Q: What does r2SCAN meta-GGA give for SnAlNb6 (#200)?
A: The Sn 5p electron count per atom (filled states) is 2.8 and the DOS-weighted average of E − E_F over occupied Sn 5p states is -3.23 eV.

Q: What does r2SCAN meta-GGA give for PdRh2Fe3 (#123)?
A: The plasma frequency ω_p is 5.64 eV, the √⟨v_F²⟩ is 5.10 ×10⁵ m/s, the ρ_0 × λ is 10.9 ×10⁻¹⁶ Ω m², the minimum plasma frequency is 5.62 eV, the largest principal plasma frequency is 5.65 eV and the ρλ product along the best axis is 9.83 ×10⁻¹⁶ Ω m².

Task: estimate the r2SCAN meta-GGA result for ZrSc2Na2S6 (#12).
Answer: hole effective mass along b 0.47 mₑ, hole effective mass along the a axis 0.47 mₑ and effective hole mass along the ab-plane normal 13 mₑ

Q: What does r2SCAN meta-GGA give for CoMnSrAs2 (#119)?
A: The As 4p electron count per atom (filled states) is 4.4 and the DOS-weighted average of E − E_F over occupied As 4p states is -3.25 eV.